First-principles data

Q: What does BEEF-vdW give for a (100)-oriented surface of MgPt<sub>5</sub>Pd<sub>2</sub> in No. 139 (9.7 Å thick film)?
A: The density of states N(E) averaged over approximately E<sub>F</sub> ± 0.2 eV is 1.231 states/eV per atom.

Q: What does PBEsol give for the (110) surface of V4Fe5Ga in P4/mmm (4.0 Å film) (remark: doubtful)?
A: The density of states N(E) averaged over approximately E<sub>F</sub> ± 0.2 eV is 1.059 states/eV per atom, the spin polarization P close to the Fermi level is -32.00 % and the largest local spin magnetic moment μ<sub>spin</sub> is 1.203 Bohr magnetons.

Q: What does HSE06 give for a (101)-oriented surface of ZrV<sub>2</sub>Ga<sub>4</sub> in No. 139 (8.0 Å thick film)?
A: The density of states N(E) averaged over approximately E<sub>F</sub> ± 0.2 eV is 0.495 states/eV per atom.

Q: What does HSE06 give for the (100) surface of RhCu3 in I4/mmm (5.5 Å film)?
A: The density of states N(E) averaged over approximately E<sub>F</sub> ± 0.2 eV is 0.256 states/eV per atom.

Task: estimate the PBEsol result for SrCu in No. 166.
Answer: density of states N(E) averaged over approximately E<sub>F</sub> ± 0.2 eV 0.582 states/eV per atom

Task: estimate the r2SCAN result for a (11-20)-oriented surface of Ta<sub>2</sub>NbCN<sub>2</sub> in No. 156 (7.4 Å thick film).
Answer: density of states N(E) averaged over approximately E<sub>F</sub> ± 0.2 eV 0.505 states/eV per atom

Task: estimate the BEEF-vdW result for a (100)-oriented surface of TaV<sub>2</sub>Co<sub>5</sub> in No. 139 (7.2 Å thick film).
Answer: density of states N(E) averaged over approximately E<sub>F</sub> ± 0.2 eV 1.462 states/eV per atom

Task: estimate the optB88-vdW result for the (100) surface of YCo2BGe in I4mm (7.4 Å film).
Answer: density of states N(E) averaged over approximately E<sub>F</sub> ± 0.2 eV 0.494 states/eV per atom

Q: What does LDA give for a (0001)-oriented surface of HfPd<sub>3</sub> in No. 166 (18.3 Å thick film)?
A: The density of states N(E) averaged over approximately E<sub>F</sub> ± 0.2 eV is 0.146 states/eV per atom.

Task: estimate the PBEsol result for EuZnSbF in No. 129.
Answer: density of states N(E) averaged over approximately E<sub>F</sub> ± 0.2 eV 2.073 states/eV per atom, spin polarization P close to the Fermi level 98.74 %, Voigt–Reuss–Hill shear modulus 20.41 GPa, VRH-averaged elastic modulus E 54.34 GPa, C11 100.1 GPa and C12 35.89 GPa

Task: estimate the HSE06 result for a (010)-oriented surface of Ti<sub>3</sub>ZnAl in No. 63 (10.3 Å thick film).
Answer: density of states N(E) averaged over approximately E<sub>F</sub> ± 0.2 eV 1.073 states/eV per atom

Task: estimate the r2SCAN+SOC result for a (100)-oriented surface of BaAu<sub>3</sub>Ge in No. 107 (7.1 Å thick film).
Answer: density of states N(E) averaged over approximately E<sub>F</sub> ± 0.2 eV 0.424 states/eV per atom